First-principles data

Compound, Symmetry, Functional, Result
RbMgZrSe3, P2_1/m, r2SCAN+rVV10, volume per atom 28.2 Å3/atom
NaAg2(HF2)F2, Fmm2, r²SCAN, heat of formation -1.70 eV atom⁻¹
Rh2PtZn3, P-3m1, r²SCAN, absorption cross section per unit volume of a small sphere in water from 400 to 700 nm 19 μm²/μm³; absorption cross section per unit volume of a small sphere in water from 700 to 1350 nm 7.0 μm²/μm³
Li3Al(BO3)2, P-1, r2SCAN + spin-orbit coupling, SOC-induced valence-band spin splitting 0.00 meV; valence-band spin-splitting constant 0.00 eV Å; spin-splitting energy ΔE (CB) 0.00 meV; conduction band spin splitting parameter αc 0.00 eV Å